DFT results

Formula, Case, Functional, Remark, Result
"OH-terminated disordered RuO2 layer on Ru(0001) at 3.8 OH/nm², modelling native ruthenium oxide", "3-hexyne adsorbed, cell footprint 1.57 nm²", r2SCAN+rVV10, one patch of a glass that a learned potential made, d_min(C_molecule–Ru_surface) 2.06 Å; adsorption-induced strain of the molecule's most stretched C–C bond 5 %; net Bader charge on the adsorbed molecule 0.19 e
"Ru (0001), bare", "bis(cyclopentadienyl)nickel adsorbed on a full inhibitor layer of aniline (bound by aniline → C6H6N* + ½ H2; 1.9 per nm²), less one molecule per cell,, cell footprint 1.57 nm²", r2SCAN+rVV10, -, d_min(C_molecule–Ru_surface) 2.18 Å; d_min(Ni_molecule–Ru_surface) 2.37 Å; elevation of the precursor's Ni above the highest non-hydrogen atom of the undisturbed layer -0.3 Å; net Bader charge on the adsorbed molecule -0.84 e